1. RbTlSe₂ (I4̄2d): r2SCAN+rVV10 formation energy -0.76 eV/atom
2. Tl₂AgVS₄ (C2/c): r2SCAN+rVV10 formation energy -0.66 eV/atom
3. Na₂CdGeSe₄ (I4̄2m): r2SCAN+rVV10 formation energy -0.78 eV/atom
4. Ti₅CSb₃ (P6₃/mcm): r²SCAN formation energy -0.66 eV/atom
5. MnNi₆Ge₄Si₂ (P6/mmm): r²SCAN formation energy -0.29 eV/atom
6. YTa2Nb2N5 (R-3m): GGA-PBE formation energy -1.21 eV/atom
7. Li₉Mg₃Ir₄ (Pm3̄m): r²SCAN formation energy -0.04 eV/atom
8. LiSrAlF₆ (LiSAF): r2SCAN+rVV10 formation energy -3.90 eV/atom
9. Na₂Hg₃F₁₂ (P1̄): r²SCAN formation energy -1.60 eV/atom
10. Li₂ZrBr₄Cl₂ (C2/c): r²SCAN formation energy -1.82 eV/atom
11. PbSnS₂ (Pmc2₁): r²SCAN formation energy -0.58 eV/atom
12. LiBeBN₂ (Cmme): r²SCAN formation energy -1.08 eV/atom